{"formula": "GaSBr", "case": "nanosheet, using the CrSBr cell parameters", "xc": "PBEsol", "m_e* [mₑ]": 0.57}
{"formula": "InLiO₂", "sg": "#166", "xc": "PBE", "m_e* [mₑ]": 0.32}
{"formula": "monoclinic VAg₃O₄", "case": "(001) plane strained biaxially by -2.25%, remaining dimensions unchanged", "xc": "r2SCAN", "m_e* [mₑ]": 1.31}
{"formula": "monoclinic NbAlO₄", "sg": "#12", "case": "shear strain of +1.8% between the [001] and [010] directions", "xc": "PBEsol", "remark": "doubtful", "m_e* [mₑ]": 1.29}
{"formula": "NbCrO₄", "sg": "#63", "xc": "PBEsol", "remark": "not the ground state", "m_e* [mₑ]": 0.81}
{"formula": "monoclinic InSe", "measured": "InSe (phase not stated): electron mass = 0.143 m_e", "xc": "rev-vdW-DF2", "m_e* [mₑ]": 0.21}
{"formula": "GeBi₂Sb₂Te₇", "sg": "#156", "case": "biaxially strained by +1.5% in the (0001) plane", "xc": "rev-vdW-DF2", "remark": "doubtful: the gap is so narrow that the bands may be inverted", "m_e* [mₑ]": 0.12}
{"formula": "AlIn₂PAs₂", "sg": "#44", "case": "shear strain of +3% between the [010] and [001] directions", "xc": "r2SCAN", "m_e* [mₑ]": 0.08}
{"formula": "α-AlPO₄", "case": "biaxially strained by -1% in the (0001) plane", "xc": "LDA", "m_e* [mₑ]": 0.52}
{"formula": "LiNbO3-type ZnGeO3", "sg": "R3c", "xc": "PBEsol", "m_e* [mₑ]": 0.22}
{"formula": "MoW₃O₁₂", "sg": "#8", "case": "under uniaxial strain of -1.2% in the [100] direction", "xc": "r2SCAN", "remark": "doubtful", "m_e* [mₑ]": 0.40}
{"formula": "GaInO₃", "sg": "#155", "case": "(0001) plane strained biaxially by +1%, remaining dimensions unchanged", "xc": "PBEsol", "m_e* [mₑ]": 0.17}
{"formula": "AlYO3", "sg": "P3m1", "case": "at 10 GPa", "xc": "PBEsol", "m_e* [mₑ]": 0.39}
{"formula": "GaInSc₂O₆", "sg": "#164", "xc": "PBE", "m_e* [mₑ]": 0.29}
{"formula": "Zr₃Hf₂S₇Se₃", "sg": "#156", "case": "(0001) plane strained biaxially by +3%, remaining dimensions unchanged", "xc": "rev-vdW-DF2", "m_e* [mₑ]": 0.93}
{"formula": "TiHfPb₂O₆", "sg": "#107", "xc": "r2SCAN", "remark": "doubtful", "m_e* [mₑ]": 0.96}